Crystal & Symmetry & Case & Theory & Result & lab value \\
\hline
orthorhombic W$_2$TiMoSi$_4$ & #25 & neutral Si monovacancy (next to 4 Mo, 6 Si and 2 W), calculated in a cell of 32 atoms & DFT (r2SCAN) & N(E) within ~0.4 eV of E$_F$ 0.505 states/eV per atom & - \\
orthorhombic MnAu$_2$ & #62 & - & hybrid DFT (HSE06) & N(E) within ~0.4 eV of E$_F$ 0.300 states/eV per atom; maximum spin magnetic moment on a single atom 4.487 Bohr magnetons & MnAu2 (tetragonal, I4/mmm): ordered moment 3.04 μB (for Mn, 290 K) \\
orthorhombic TaWMoP$_3$ & #25 & neutral Ta monovacancy (site 2 of 2), calculated in a cell of 48 atoms & DFT-PBEsol & N(E) within ~0.4 eV of E$_F$ 0.380 states/eV per atom & - \\
hexagonal HfZrNbN$_3$ & #187 & neutral Zr monovacancy, calculated in a cell of 48 atoms & MS1 & N(E) within ~0.4 eV of E$_F$ 0.279 states/eV per atom & - \\
Pt2S3 & R-3m & - & optB88-vdW & N(E) within ~0.4 eV of E$_F$ 0.259 states/eV per atom & - \\
LaAu2AgAl2 & P-3m1 & neutral C interstitial, 24-atom cell & BEEF-vdW & N(E) within ~0.4 eV of E$_F$ 0.433 states/eV per atom & - \\
monoclinic Y$_2$Pd$_2$Ga$_3$ & #12 & - & hybrid DFT (HSE06) & N(E) within ~0.4 eV of E$_F$ 0.449 states/eV per atom & - \\
trigonal Li$_2$WF$_6$ & #162 & neutral W on the Li site, calculated in a cell of 27 atoms & DFT (LDA) & N(E) within ~0.4 eV of E$_F$ 0.790 states/eV per atom & - \\
tetragonal Nb$_5$Se$_4$ & #87 & Nb-site Ce (12-fold site), 1-in-15 replacement & hybrid DFT (HSE06) & N(E) within ~0.4 eV of E$_F$ 0.446 states/eV per atom & - \\
B2 IrAl & #221 & - & optB88-vdW & N(E) within ~0.4 eV of E$_F$ 0.386 states/eV per atom & - \\
hexagonal Ta$_4$InC$_2$P & #187 & Ta-site Nb (site 1 of 2), 1-in-16 replacement & OFR2 & N(E) within ~0.4 eV of E$_F$ 0.375 states/eV per atom & - \\
hexagonal Ti$_2$W$_2$AlC$_3$ & #187 & Al-site Cd (next to 6 Al and 6 W), x_Cd = 25% & DFT-PBEsol & N(E) within ~0.4 eV of E$_F$ 0.465 states/eV per atom & - \\